crystal  case  theory  remark  lower end of the band's harmonic frequency range [1/cm]  harmonic wave number of the uppermost mode in the band [1/cm]
amorphous SiO2 with 4.1 OH per nm²  band of the O-H stretch of OH bonded to Si (2 modes per cell) at the reacting site before the step O-H* + O-Ru(C5H5)* → (O)2Ru* + CpH (earlier: RuCp2 binds at O-H and loses Cp as CpH), 1.5 nm² cell  r²SCAN+rVV10  such values missed their lab check in r2SCAN+rVV10; one small patch, and a learned potential made the glass  3839  3845
otherwise H-terminated Si(110)  band of the Si-H stretch of SiH bonded to three Si (2 modes per cell) at the reacting site after the step SnH4(g) → SnH3* + H* (at two bonded surface atoms (bare Si and bare Si)), 1.3 nm² per periodic cell  r²SCAN+rVV10  the product may have lower forms  2145  2163